DFT results

| crystal | symmetry | case | experiment | functional | result |
|---|---|---|---|---|---|
| Sn2Sc2Li | No. 127 | - | - | DFT (PBE) | ΔEf -0.5 eV atom⁻¹ |
| Th2OCl | P4/nmm | - | - | r²SCAN+rVV10 | volume 24 A^3/atom |
| SnHf6BAs | No. 174 | - | - | r2SCAN meta-GGA | calculated density 12.46 g/cm³; decomposition energy (negative if stable) 8 meV/atom; energy of cohesion 6.24 eV atom⁻¹; density of states at the Fermi level 0.31 per eV per atom |
| V2W3C5 | P-6m2 | - | - | r2SCAN meta-GGA | volume 10 A^3/atom |
| Na2Ba2O6 | No. 199 | - | - | HSE06 hybrid DFT | theoretical band-gap energy 4.5 eV |
| Nb6O12I7 | No. 12 | - | - | r2SCAN meta-GGA | magnetization M 0.0 μB/atom |
| BiZr3N | No. 63 | - | - | r2SCAN meta-GGA | K0 132 GPa |
| LaZnIn | P63mc | - | - | r2SCAN meta-GGA | shear modulus G 41 GPa; Young's modulus 101 GPa |
| CuLaSeS | No. 14 | - | - | r2SCAN meta-GGA | ΔEf -1.6 eV atom⁻¹ |
| NbMnSr2O6 | No. 12 | - | - | r2SCAN meta-GGA | volume 13 A^3/atom |
| LaKSiS4 | No. 11 | - | - | DFT (PBE) | magnetization M 0.0 μB/atom |
| K3SbS2F4 | P1 | - | - | r2SCAN meta-GGA | theoretical lowest direct bandgap 1.89 eV |
| cesium fluoborate (CsBF4) | No. 186 | - | CsBF4 (barite type, Pnma): density = 3.305 g/cm³ | HSE06 hybrid DFT | theoretical lowest direct bandgap 9.29 eV; calculated density 3.06 g/cm³; decomposition energy (negative if stable) 18 meV/atom |
| magnesium tetraboride (MgB4) | No. 62 | - | - | r²SCAN+rVV10 | magnetization M 0.0 μB/atom |
| Bi2CdHg | No. 19 | - | - | r2SCAN meta-GGA | volume 32 A^3/atom |
| ThSO7Te | No. 14 | gap: HSE06, wavelength: 589, thickness: 500 | - | r²SCAN with independent particles and HSE06's gap | optical absorption coefficient α at 589 nm 0.00 per μm |